Q: What does SCAN+rVV10 give for ScAgCu$_2$F$_8$ (I$\bar{4}$, No. 82) (+3.6% biaxial strain in (001), no Poisson relaxation)?
A: The total magnetic moment per atom is 0.2 μB/atom.